DFT results

Within HSE06, tetragonal InCuSiTe4 in I-4, #82 is found to have a heat of formation of -0.29 eV atom⁻¹. Within GGA-PBEsol, delta-tungsten monocarbide is found to have a lowest zone-center optical phonon frequency (negative if imaginary) of 591.7 1/cm. Within r2SCAN+rVV10, cubic GaCuRhTi in F-43m, #216 (+2.4% biaxial strain in the (111) plane) is found to have a DOS within ~0.2 eV of EF of 0.755 states/eV per atom, an average Fermi velocity of 3.009 10⁵ m/s, an energy relative to the unstrained structure of 14.89 meV atom⁻¹ and a mean in-plane stress (negative in compression) of 7.103 GPa. cubic Ba2P in Fm-3m, #225 was studied in LDA, where its lowest zone-center optical phonon frequency (negative if imaginary) equals 76.62 1/cm. Within PBEsol+SOC, NiRhF6 in R-3 (-2.4% biaxial strain in the (0001) plane) is found to have a DOS within ~0.2 eV of EF of 0.781 states/eV per atom, a largest local magnetic moment (spin contribution) of 1.673 μ_B and a largest single-atom μ_orb (magnitude) of 0.138 μ_B. Within PBEsol+SOC, triclinic WCrMo8 in P-1, #2 is found to have a DOS within ~0.2 eV of EF of 0.662 states/eV per atom. Within HSE06, monoclinic Ca2SrTeSe2 in Cm, #8 is found to have a heat of formation of -2.08 eV atom⁻¹. Within LDA, monoclinic ordered ZnS0.25Te0.75 in C2/m, #12 is found to have a DOS within ~0.2 eV of EF of 0.355 states/eV per atom. ZrP in Fm-3m was studied in GGA-PBEsol, where its DOS within ~0.4 eV of EF equals 0.453 states/eV per atom and its highest zone-center phonon frequency of the computed cell equals 352.9 1/cm. Within HSE06, Zr2N2Te in P63/mmc (at 10 GPa) is found to have a cell volume per atom of 15.5 A^3/atom. tetragonal Ir2Ti2Ca in I4/mmm, #139 was studied in SevenNet-l3i5 (machine-learned potential), where its compression modulus equals 121 GPa. Ta2NbC2Si in I4mm was studied in PET-MAD-S 1.6 (machine-learned potential), where its c44 equals 57.95 GPa, its Poisson's ratio (Voigt–Reuss–Hill average) equals 0.305, its longitudinal wave velocity of the polycrystalline aggregate equals 5.756 km/s, its transverse elastic wave velocity in the polycrystal equals 3.050 km/s and its Debye temperature derived from elastic moduli equals 421.9 K. Within r²SCAN, tetragonal GaCdZr4 in I422, #97 (-2% uniaxial strain along [110]) is found to have an average strain perpendicular to the loading direction of 0.794 %. BaRaCaWO6 in F-43m was studied in r²SCAN, where its crystallographic density Dx equals 7.510 g/cc, its avg. NN distance rNN equals 2.178 Å, its a equals 8.455 Å and its ⟨dNN⟩ (W site, 6-fold coordination) equals 1.928 Å. Li2MgZnN2 in R3m (+3% shear strain between [11-20] and [1-100]) was studied in r²SCAN, where its avg. NN distance rNN equals 2.083 Å, its shortest Zn–neighbor distance in the first coordination shell equals 2.097 Å and its d_max from Zn to its first coordination shell equals 2.443 Å. rhombohedral diindium selenide (In2Se) in R-3m, #166 was studied in r²SCAN, where its crystallographic density Dx equals 6.211 g/cc, its avg. NN distance rNN equals 2.928 Å, its a equals 4.091 Å, its unit-cell parameter c equals 34.15 Å and its ⟨dNN⟩ (Se site, 6-fold coordination) equals 2.950 Å. Experimentally, In2Se (phase not stated) has a density of 6.17 g/cm³. Within r2SCAN+D4, monoclinic AlGa3N3Sb in Cm, #8 (+2.4% biaxial strain in the (001) plane) is found to have an energy relative to the unstrained structure of 8.581 meV atom⁻¹ and a mean in-plane stress (negative in compression) of 3.912 GPa. Within HSE06, monoclinic YSeO3F in P21/m, #11 (-0.75% uniaxial strain along [100]) is found to have a theoretical direct band gap of 5.628 eV. Within LDA, cubic Zn4ScCa in F-43m, #216 is found to have a heat of formation of -0.30 eV atom⁻¹. Within PET-OMAD-S (machine-learned potential), rock-salt scandium monophosphide is found to have a Poisson's ratio (Voigt–Reuss–Hill average) of 0.256, a longitudinal wave velocity of the polycrystalline aggregate of 7.161 km/s, a transverse elastic wave velocity in the polycrystal of 4.102 km/s and a Debye temperature derived from elastic moduli of 517.2 K. Within HSE06, orthorhombic Ca3GeO in Imma, #74 (on the lattice of Ca3SiO) is found to have an avg. NN distance rNN of 2.509 Å and a ⟨dNN⟩ (Ge site, 12-fold coordination) of 3.329 Å. tetragonal CuAg2PS4 in I-4, #82 was studied in GGA-PBEsol, where its cell volume per atom equals 19.3 A^3/atom. Within r²SCAN, CaZnMg2O4 in Pmm2 is found to have a crystallographic density Dx of 4.291 g/cc, an avg. NN distance rNN of 2.130 Å, an a of 3.073 Å, a b lattice parameter of 4.424 Å, a unit-cell parameter c of 6.208 Å and an average nearest-neighbor distance around Ca (CN = 6) of 2.266 Å. orthorhombic ordered Cd0.5Zn0.5Se0.5Te0.5 in I212121, #24 was studied in r²SCAN, where its lowest zone-center optical phonon frequency (negative if imaginary) equals 46.05 1/cm.